ZrTi₃Mn₂ intermetallic (space group P4/mmm, no. 123) was studied in r2SCAN, where its D(EF) equals 0.96 per eV per atom.